First-principles data

O-deficient site (V_O) with added H close to the a-Al2O3/a-In3GaZn2O8 interface, 2.6 Å from interface 1 on the amorphous In3GaZn2O8 side
functional: r2SCAN
remark: one site in one model; the defect moves or rebonds away from this site; a lower structure may be missing; the passivant doesn't stay bonded at the defect; includes a wider rearrangement of the stack; its depth differs with its charge; not checked against measurements
Eb (positive if bound) vs. interstitial H 5.3 Å into amorphous In3GaZn2O8, EF at the valence band maximum of amorphous In3GaZn2O8: -0.12 eV
energy to release H to an interstitial site 5.3 Å into amorphous In3GaZn2O8, Fermi level at mid-gap of amorphous In3GaZn2O8: -0.12 eV
energy to release H to an interstitial site 5.3 Å into amorphous In3GaZn2O8, Fermi level at the CBM of amorphous In3GaZn2O8: -0.12 eV